Calculated properties

| Crystal | Method | Zero-field splitting D [MHz] | Rhombic splitting E [MHz] | Contact coupling a of ¹³C at C1 [MHz] | Dipolar coupling b of ¹³C at C1 [MHz] |
|---|---|---|---|---|---|
| diamond NV⁻ (3 cap Si atoms, strain ε = (+0.3, +0.3, 0)%) | PBE (216 sites) | 1865 | 1.73 | 102 | 26.2 |
| singly negative NV centre with back-site carbon in zinc-blende SiC | PBE (216 sites) | 965.5 | 201 | 51.7 | 28.7 |